First-principles data

r²SCAN run on PdNi₃Mg₄ (R-3m, #166) finished: volume-normalised absorption cross-section of a small spherical particle in water over 400–700 nm = 22 μm²/μm³, volume-normalised absorption cross-section of a small spherical particle in water over 700–1350 nm = 5.1 μm²/μm³
r²SCAN run on Al₆Ga₂Cu (Immm, #71) finished: volume-normalised absorption cross-section of a small spherical particle in water over 400–700 nm = 5.1 μm²/μm³, volume-normalised absorption cross-section of a small spherical particle in water over 700–1350 nm = 5.2 μm²/μm³
r²SCAN run on ZnTa₅ (P4/mmm, #123) finished: volume-normalised absorption cross-section of a small spherical particle in water over 400–700 nm = 15 μm²/μm³, volume-normalised absorption cross-section of a small spherical particle in water over 700–1350 nm = 4.6 μm²/μm³
r2SCAN+rVV10 run on Ba2RhAs (Amm2) finished: volume-normalised absorption cross-section of a small spherical particle in water over 400–700 nm = 18 μm²/μm³, volume-normalised absorption cross-section of a small spherical particle in water over 700–1350 nm = 2.9 μm²/μm³
r2SCAN+rVV10 run on SnBiP (C2/m) finished: volume-normalised absorption cross-section of a small spherical particle in water over 400–700 nm = 14 μm²/μm³, volume-normalised absorption cross-section of a small spherical particle in water over 700–1350 nm = 3.3 μm²/μm³
r²SCAN run on Ta2NbPt3 (Pmma) finished: volume-normalised absorption cross-section of a small spherical particle in water over 400–700 nm = 13 μm²/μm³, volume-normalised absorption cross-section of a small spherical particle in water over 700–1350 nm = 3.8 μm²/μm³
r²SCAN run on Ag₂Yb₃ (P4/mbm, #127) finished: volume-normalised absorption cross-section of a small spherical particle in water over 400–700 nm = 27 μm²/μm³, volume-normalised absorption cross-section of a small spherical particle in water over 700–1350 nm = 4.0 μm²/μm³
r²SCAN run on BaLaCuSi3 (Fmmm) finished: volume-normalised absorption cross-section of a small spherical particle in water over 400–700 nm = 12 μm²/μm³, volume-normalised absorption cross-section of a small spherical particle in water over 700–1350 nm = 5.4 μm²/μm³
r²SCAN run on PdSmSb₂ (P4/nmm, #129) finished: volume-normalised absorption cross-section of a small spherical particle in water over 400–700 nm = 20 μm²/μm³, volume-normalised absorption cross-section of a small spherical particle in water over 700–1350 nm = 5.4 μm²/μm³
r²SCAN run on ZnPd₆Zr (P4/mmm, #123) finished: volume-normalised absorption cross-section of a small spherical particle in water over 400–700 nm = 10 μm²/μm³, volume-normalised absorption cross-section of a small spherical particle in water over 700–1350 nm = 3.9 μm²/μm³
r²SCAN run on Ga₂Ni₄Ca₃ (C2/m, #12) finished: volume-normalised absorption cross-section of a small spherical particle in water over 400–700 nm = 22 μm²/μm³, volume-normalised absorption cross-section of a small spherical particle in water over 700–1350 nm = 5.9 μm²/μm³
r²SCAN run on La2RuAgIn (P21/m) finished: volume-normalised absorption cross-section of a small spherical particle in water over 400–700 nm = 16 μm²/μm³, volume-normalised absorption cross-section of a small spherical particle in water over 700–1350 nm = 5.3 μm²/μm³